First-principles data

cluster of 3 Pd atoms on the clean W termination of WC(0001), most stable flat-lying geometry by r²SCAN+rVV10 -> min. d(Pd–Pd), intracluster 2.90 Å, shortest bond length to surface W 2.60 Å, sum of the Bader charges of the cluster atoms -1.50 e, net spin magnetization of the cluster by Hirshfeld partitioning 0.0 μ_B, E_adh, frozen free-cluster reference (positive = bound) 11.71 eV